Simulation summary

monoclinic AuV2Te6 in C2/m / HSE06 / calculated band gap 0.00 eV
Tl6UO6 in R-3 / HSE06 / calculated minimum vertical gap between the valence and conduction bands 2.70 eV / calculated band gap in the presence of spin-orbit coupling 2.54 eV / calculated SOC-corrected minimum direct gap 2.54 eV